Calculated properties

Task: estimate the r²SCAN result for Co incorporated on the Al sublattice in B20 AlPt (space group #198) (substitution level 1/16).
Answer: lattice parameter along the a axis 4.877 Å, ⟨dNN⟩ (dopant site, 7-fold coordination) 2.649 Å and per-atom volume change ΔV/V0 -0.061 %

Task: estimate the r²SCAN result for the (0001) surface of CaMg3Cu3 (space group P63/m) (8.4 Å film) (remark: doubtful).
Answer: N(E) within ~0.2 eV of EF 0.421 states/eV per atom

Q: What does LDA give for a (110)-oriented surface of SnCoFeTi (space group #216) (6.3 Å thick layer) (remark: doubtful: it includes the strain energy of another functional's geometry)?
A: The surface energy per unit area is 2.35 J/m^2.

Task: estimate the SCAN+rVV10 result for Ta8B3P (space group #89).
Answer: N(E) within ~0.4 eV of EF 0.410 states/eV per atom